First-principles data

D019 Rh3Mo
functional: PET-OMAD-S (machine-learned potential)
formation energy: -0.3 eV per atom

BaV2O6 (barium metavanadate) (C2/m, No. 12)
functional: HSE
formation energy: -2.7 eV per atom
expt.: BaV2O6 (C222): formation enthalpy = -2282 kJ/mol (298 K)

ordered In0.5Al0.5P0.25As0.75 (Cm, No. 8)
functional: r²SCAN
formation energy: -0.5 eV per atom

GaAlIn2NSb3 (Pmm2, No. 25)
functional: DFT-LDA
formation energy: 0.0 eV per atom

KRhS2 (potassium rhodium sulfide) (P-3m1, No. 164)
functional: PET-OMat-S (machine-learned potential)
formation energy: -0.8 eV per atom

LiRuCl6 (lithium ruthenium chloride) (P-1, No. 2)
functional: GGA-PBEsol
formation energy: -0.8 eV per atom

VW2Se4Te2 (P3m1, No. 156)
functional: rVV10
formation energy: -0.3 eV per atom

IrCo3Si4 (iridium cobalt silicide) (R3, No. 146)
functional: HSE
remark: doubtful: it includes the strain energy of another functional's geometry
formation energy: -0.5 eV per atom

IrPtCu6 (P4/mmm)
functional: MS-B86bl
remark: doubtful: it includes the strain energy of another functional's geometry
formation energy: 0.0 eV per atom

LaAu2InO4 (lanthanum gold indium oxide) (P-3m1, No. 164)
functional: HSE
formation energy: -1.5 eV per atom

Fr2TlInBr6 (francium thallium indium bromide) (Fm-3m, No. 225)
functional: PET-MAD-S 1.6+D3(BJ) (machine-learned potential)
formation energy: -1.6 eV per atom

La-Cu-In compound LaCu4In (Cmmm, No. 65)
functional: PET-OMAD-S (machine-learned potential)
formation energy: -0.2 eV per atom

Cu2CaCl4 (copper calcium chloride) (P-42m, No. 111)
functional: GGA-PBEsol
formation energy: -1.2 eV per atom

ordered Ga0.5Al0.5Te (P-6m2, No. 187)
functional: rVV10
formation energy: -0.3 eV per atom

Co-Au-Sn compound CoAuSn4 (P4/mmm, No. 123)
functional: MACE-MPA-0 (machine-learned potential)
formation energy: -0.1 eV per atom

Zr6Ti4ZnAg (I4/mmm)
functional: optB86b-vdW
remark: doubtful: it includes the strain energy of another functional's geometry
formation energy: 0.0 eV per atom

Cd2SnS3 (cadmium tin sulfide) (P-3m1, No. 164)
functional: DFT-LDA
formation energy: -0.6 eV per atom

SrNbO3 (strontium niobium oxide) (R-3c, No. 167)
functional: r²SCAN
formation energy: -3.1 eV per atom

NbHfS2Te2 (P3m1, No. 156)
functional: r2SCAN+rVV10
formation energy: -1.1 eV per atom

Bi3Sc3Cd3SeS2 (Cm, No. 8)
functional: DFT-LDA
formation energy: -0.5 eV per atom

CsYSTe (R3m)
functional: LAK
formation energy: -1.8 eV per atom

Ti4SiC2S (P-6m2, No. 187)
functional: BEEF-vdW
formation energy: -1.0 eV per atom

La4Cu2LiZnSi4 (Imm2)
functional: GGA-PBEsol
formation energy: -0.6 eV per atom

Zn3STe2 (Cmc21)
functional: vdW-DF-C09
formation energy: -0.5 eV per atom